Computed values

formula	symmetry	functional	average volume per atom [Å³/atom]
CsPaO3	Pm-3m	DFT-PBEsol	17.1